{"formula": "CoMnO3(OH)", "sg": "P21", "xc": "r²SCAN+rVV10", "largest local moment [μ_B]": 2.38, "magnetisation μ0M [T]": 0.00, "E(lowest non-FM order) − E(FM) [meV per magnetic atom]": -28}